Simulation summary

Crystal & Space group & Case & Functional & Remark & Result \\
\hline
hexagonal V$_{3}$AlN$_{2}$ & P6$_{3}$/mmc, No. 194 & - & r²SCAN & - & formation energy per atom -0.96 eV per atom \\
tetragonal MnNbZn$_{6}$ & P4/mmm, No. 123 & - & HSE & - & formation energy per atom -0.09 eV per atom \\
Ga2AlN2P & Imm2 & - & GAM & - & Vickers hardness H$_{V}$ from an empirical formula 12.31 GPa; longitudinal sound velocity v$_{l}$ (polycrystalline) 7.233 km/s; transverse elastic wave velocity in the polycrystal 4.333 km/s; Debye temperature (elastic) 587.1 K \\
orthorhombic CI$_{3}$F & Pnma, No. 62 & - & r2SCAN+D3(BJ)+SOC & doubtful & directional harmonic mean hole mass ⟨1/m$_{h}$*⟩⁻¹ 1.975 m₀ \\
monoclinic SrCaPtCuAl$_{4}$ & C2, No. 5 & C2 order & BEEF-vdW & - & N(E) within ~0.4 eV of E$_{F}$ 0.424 states/eV per atom \\
tetragonal SrYF$_{5}$ & P4/mmm, No. 123 & - & r²SCAN & - & V/N 13.0 Å3/atom \\
orthorhombic AgAlTe$_{2}$ & Pna2$_{1}$, No. 33 & - & HSE & - & effective mass of electrons 0.14 m₀ \\
cubic Mg$_{6}$SnSiNF & F$\bar{4}$3m, No. 216 & -1.6% uniaxial strain along [111] & PET-MAD-S 1.6 (machine-learned potential) & - & energy relative to the unstrained structure 1.508 meV/atom; uniaxial stress σ (positive in tension) -1.859 GPa \\